First-principles data

Crystal, Space group, System, Theory, Remark, IP [eV], measured
SnPtS2Se2, C2/m, "sheet, 1 layer", vdW-DF2, -, 6.25, -
ordered Ga0.5Al0.5Sb, "R3m, no. 160", "(11-20) face, 8.7 Å slab", LDA, -, 4.76, -
rutile germanium dioxide, -, "(100) face, 4.4 Å slab", PBE0@PBE, -, 10.38, -
GaAl3PAs3, "R3m, no. 160", "(11-20) face, 6.0 Å slab", PBE, -, 5.35, -
BiGaCS, "R3m, no. 160", "2D slab, 2L", HSE06@PBE, doubtful, 6.56, -
GeBi2Te4, R-3m, "sheet, 1 layer", r2SCAN+rVV10, -, 5.36, -
GeSiCSn, "P3m1, no. 156", "(11-20) face, 3.7 Å slab", r2SCAN, -, 4.96, -
Mg2ZnCl6, -, "Br substituting for Cl (next to 1 Mg and 2 Zn) in a sheet, 1 in 18", PBE, -, 7.79, -
ordered Sn0.5Ge0.5, "F-43m, no. 216", "(110) face, H-passivated thin film, t = 11.0 Å", PBEsol, -, 4.45, -
stishovite (silica), "P4_2/mnm, no. 136", "(100) face, 14.8 Å slab", r2SCAN, -, 9.01, SiO2 (amorphous): ionisation energy 9.4 eV
ordered GaP0.2As0.8, "R3m, no. 160", "(11-20) face, 7.9 Å slab", optB88-vdW, -, 5.16, -
InSbSe2Te, -, 2D slab, PBEsol, doubtful, 5.34, -